| crystal | space group | system | method | result |
|---|---|---|---|---|
| monoclinic VLiO<sub>3</sub> | - | +3% strain along the [001] axis, no transverse cell relaxation | DFT (PBEsol) | mean distance to the nearest neighbour 1.742 Å; shortest distance from Li to its first shell of neighbours 1.986 Å; longest distance from Li to its first shell of neighbours 2.325 Å |
| CrMoB<sub>8</sub> | No. 12 | +1.6% strain along the [010] axis, no transverse cell relaxation | DFT (PBEsol) | mean distance to the nearest neighbour 1.829 Å; shortest distance from B to its first shell of neighbours 1.744 Å; longest distance from B to its first shell of neighbours 2.279 Å |
| CsNaCd8Sb6 | Pmmm | on the lattice of CsNaCd8Bi6 | DFT (PBE) | mean distance to the nearest neighbour 3.091 Å; mean distance from the Sb site to its first shell of neighbours 3.008 Å |
| Ge<sub>2</sub>Sb<sub>2</sub>Te<sub>5</sub> | No. 8 | +3% strain along the [001] axis, no transverse cell relaxation | DFT (r2SCAN) | mean distance to the nearest neighbour 2.817 Å; shortest distance from Te to its first shell of neighbours 2.704 Å; longest distance from Te to its first shell of neighbours 3.524 Å |